First-principles data

Formula & Space group & Theory & Result \\
\hline
C14H14CoN8O2 & P21/c & r2SCAN+rVV10 & net moment 0.00 μB/atom \\
Sr3Ce2PuN6 & C2/m & r2SCAN shifted to the HSE06 gap & refractive index at long wavelengths 2.83; electronic permittivity 8.03; refractive index at 589 nm 3.24; birefringence at long wavelengths 0.384; birefringence at 589 nm 0.784; onset of direct absorption at 1 per μm 1.47 eV \\
Cu2MgGeTe4 & I-42m & r2SCAN+rVV10 & mean Bader charge (Cu) 0.21 e; mean Bader charge (Mg) 1.59 e; mean Bader charge (Ge) 0.43 e; mean Bader charge (Te) -0.61 e \\
DyGa & Cmcm & r²SCAN & states at the Fermi level per eV per atom of its element (Dy 5d) 0.79; states at the Fermi level per eV per atom of its element (Ga 4s) 0.007; states at the Fermi level per eV per atom of its element (Ga 4p) 0.27 \\